First-principles data

compound & symmetry & system & functional & remark & E_surf [J m⁻²] \\
\hline
L21 TiFe2Ga & - & (110) slab, film thickness 4.1 Å & r2SCAN & - & 1.72 \\
CaTaNO2 & I4/mcm, tetragonal & (100) slab, film thickness 10.9 Å & HSEsol & doubtful: it includes the strain energy of another functional's geometry & 1.34 \\